Calculated properties

amorphous InGaZnO4 (cooled at 3 K/ps), O atom (bonded to 3 In at 2.05 to 2.34 Å), defect-free, quenched sample 4 by HSE06 on r²SCAN geometries (remark: such values missed their lab check; a learned potential made the glass) -> ¹⁷O quadrupole coupling constant (C_Q) 3.75 MHz